Calculated properties

We ran MACE-MPA-0 (machine-learned potential) on ScIn<sub>2</sub>GaO<sub>6</sub> (space group R3, No. 146) and found that its atomic volume is 12.0 Å³/atom. We ran DFT (PBEsol) on LiAuSb (space group P4/nmm, No. 129) (-2% biaxial strain parallel to (100)) and found that its atomic volume is 21.4 Å³/atom.